Simulation summary

Within HSE, a nanosheet of WTe₂ (tungsten ditelluride) is found to have a valence band maximum below the vacuum level of 5.03 eV. A (110) slab of tetragonal AgBO₂ (silver metaborate) (#122) (film thickness 11.5 Å) was studied in GGA-PBEsol, where its valence band maximum below the vacuum level equals 5.82 eV. The (001) surface of BaNiSn (P213) (3.4 Å film) was studied in MGGAC, where its valence band maximum below the vacuum level equals 3.42 eV. Within MS-B86bl, a film, in (001) orientation, of BiF₂Cl (~14 Å thick, indexed on the ordered crystal's axes, outermost F replaced by H) is found to have a valence band maximum below the vacuum level of 5.85 eV. Within HISS, a (100) slab of monoclinic YAgS₂ (#5) (film thickness 13.3 Å) is found to have a valence band maximum below the vacuum level of 7.07 eV. Within r²SCAN+D3(BJ), a nanosheet of hexagonal Ga₂TeSe (#186) (layer number N = 1) (remark: doubtful) is found to have a valence band maximum below the vacuum level of 5.70 eV. Within LDA, a nanosheet of trigonal HgBr₂ (mercuric bromide) (#164) (layer count 2) is found to have a valence band maximum below the vacuum level of 7.12 eV. Within GGA-PBEsol, the (11-20) surface of HgInPSe (R3m) (10.5 Å film) is found to have a valence band maximum below the vacuum level of 5.30 eV.